Compound, Space group, Functional, Calculated energy gap [eV]
LiMgAlO3, No. 44, hybrid DFT (HSE06), 7.09